DD-PBE0 on HSE06 geometries gives the N(O)–Na(i) pair in quartz (silicon dioxide) in P3221 (charge -1, spin 1/2, about C1 symmetry, nucleus: O with 2 Si at 1.60 to 1.66 Å, 1.66 Å from the atom with the most spin) (remark: this charge is never the stable one) an isotropic ¹⁷O hyperfine coupling a of -29.6 MHz, an axial ¹⁷O hyperfine coupling b (A∥ = a + 2b) of -4.23 MHz, a quadrupole coupling eQVzz/h of ¹⁷O of -5.51 MHz and a net spin on the atom (in its Voronoi cell) of 0.031 electrons.

RPBE predicts that diffusion of Cl along the Mo(110)–Ru(0001) coincidence boundary (domain matching at 15:16 surface unit cells, 24.7° twist, Ru carrying strains of 3% and 0.9%) (remark: the same calculation in r2SCAN missed its lab check; an idealized interface) has an activation energy including any defect formation (along [-111]) of 2.93 eV, an activation energy including any defect formation (along [1-12]) of 2.93 eV, an activation energy in the easiest direction minus the bulk's of -0.06 eV and an activation energy in the easiest direction minus the bulk's, plus the segregation energy of -1.25 eV.

r2SCAN ΔSCF on r2SCAN+rVV10 geometries gives a C atom (bonded to 3 H and Si; one of 3 alike) of intact adsorbed SiMe3(NMe2) on bare (110)-oriented tantalum surface (surface concentration Γ = 0.81 nm⁻²) (remark: not checked against measurements; the hole is probably overscreened in this small cell; a charge-transfer final state, so the main line may lie higher) a core-level C 1s binding-energy shift (relative to C bonded to 3 H and Si in gaseous SiMe3(NMe2), after adding the adsorbate-free surface's work function) of 0.52 eV and a final-state (screening) part of the C 1s shift (relative to C bonded to 3 H and Si in gaseous SiMe3(NMe2), after adding the adsorbate-free surface's work function) of -1.38 eV.

r2SCAN meta-GGA gives Cl off-centre on a vacant Ru site in Ru in P63/mmc (96-site supercell) a Bader charge of Cl of -0.47 e, a shortest Cl-Ru distance of 2.30 Å, a displacement of Cl off the lattice site of 0.55 Å, a coordination number of Cl of 3, a relaxation volume of 4.3 Å³ and a lowest principal value of the elastic dipole tensor of 8.0 eV.